{"formula": "In4Se3S", "sg": "P-6m2", "xc": "PBE+D3(BJ)", "mass density [g cm⁻³]": 5.351, "avg. NN distance r_NN [angstrom]": 2.624, "lattice constant a [angstrom]": 3.988, "lattice parameter c [angstrom]": 32.82}
{"formula": "ScNbGe2Te2", "sg": "P4mm, tetragonal", "xc": "GGA-PBEsol", "mass density [g cm⁻³]": 7.373, "avg. NN distance r_NN [angstrom]": 2.803, "lattice constant a [angstrom]": 3.798, "lattice parameter c [angstrom]": 8.407, "average nearest-neighbor distance at the 9-coordinate Nb site [angstrom]": 2.870}
{"formula": "SnZnSeTe", "sg": "P3m1, trigonal", "xc": "GGA-PBEsol", "mass density [g cm⁻³]": 5.039, "avg. NN distance r_NN [angstrom]": 2.617, "lattice constant a [angstrom]": 4.240, "lattice parameter c [angstrom]": 8.269, "average nearest-neighbor distance at the 4-coordinate Sn site [angstrom]": 2.987}
{"formula": "silicon carbide", "sg": "P63/mmc, hexagonal", "lab value": "SiC (moissanite (hexagonal), P63mc): density = 3.2 g/cm³", "xc": "GGA-PBE", "mass density [g cm⁻³]": 3.925, "avg. NN distance r_NN [angstrom]": 2.040, "lattice constant a [angstrom]": 2.871, "lattice parameter c [angstrom]": 4.753, "shortest interatomic distance involving Si [angstrom]": 2.040}
{"formula": "WMoS4", "sg": "P-6m2, hexagonal", "xc": "r2SCAN+D3(BJ)", "mass density [g cm⁻³]": 6.305, "avg. NN distance r_NN [angstrom]": 2.403, "lattice constant a [angstrom]": 3.169, "lattice parameter c [angstrom]": 12.36, "average nearest-neighbor distance at the 6-coordinate Mo site [angstrom]": 2.400}
{"formula": "Ga6PAs3Sb2", "sg": "Pmm2, orthorhombic", "xc": "DFT-LDA", "mass density [g cm⁻³]": 5.415, "avg. NN distance r_NN [angstrom]": 2.465, "lattice constant a [angstrom]": 4.055, "lattice parameter b [angstrom]": 4.055, "lattice parameter c [angstrom]": 17.11, "average nearest-neighbor distance at the 4-coordinate Ga site [angstrom]": 2.481}
{"formula": "BiInH6", "sg": "P4/mmm, tetragonal", "case": "P4/mmm order with 67% unlike pairs", "xc": "GGA-PBEsol", "mass density [g cm⁻³]": 4.288, "avg. NN distance r_NN [angstrom]": 1.955}
{"formula": "iron selenide", "sg": "Fm-3m, cubic", "lab value": "FeSe (P4/nmm): density = 6.7 g/cm³ (300 K)", "xc": "rev-vdW-DF2", "remark": "not the ground state", "mass density [g cm⁻³]": 6.791, "avg. NN distance r_NN [angstrom]": 2.545, "lattice constant a [angstrom]": 5.090, "shortest interatomic distance involving Fe [angstrom]": 2.545}
{"formula": "Sc2Al2C2Sn", "sg": "R3m, rhombohedral", "xc": "GGA-PBEsol", "mass density [g cm⁻³]": 3.974, "avg. NN distance r_NN [angstrom]": 2.210, "lattice constant a [angstrom]": 3.534, "lattice parameter c [angstrom]": 33.22, "mean radius of the first coordination shell around the tin site [angstrom]": 2.667}
{"formula": "Ga3PSb2", "sg": "P3m1", "xc": "GGA-PBEsol", "mass density [g cm⁻³]": 5.218, "avg. NN distance r_NN [angstrom]": 2.497, "lattice constant a [angstrom]": 4.169, "lattice parameter c [angstrom]": 10.23, "average nearest-neighbor distance at the 4-coordinate Ga site [angstrom]": 2.557}
{"formula": "W2CrO9", "sg": "P4/mmm, tetragonal", "xc": "GGA-PBEsol", "mass density [g cm⁻³]": 5.928, "avg. NN distance r_NN [angstrom]": 1.857, "lattice constant a [angstrom]": 3.760, "lattice parameter c [angstrom]": 11.17, "average nearest-neighbor distance at the 6-coordinate Cr site [angstrom]": 1.846}
{"formula": "NbMoS3Se", "sg": "P3m1, trigonal", "xc": "PBE+D3(BJ)", "mass density [g cm⁻³]": 5.434, "avg. NN distance r_NN [angstrom]": 2.453, "lattice constant a [angstrom]": 3.251, "lattice parameter c [angstrom]": 12.15, "average nearest-neighbor distance at the 6-coordinate Nb site [angstrom]": 2.507}